DFT results

orthorhombic TlAlGaHf [F222] was studied in SevenNet-0 (machine-learned potential), where its ΔE_mix vs. I4/mmm HfGaAl2 and I4/mmm HfGaTl2 equals 68.29 meV/atom.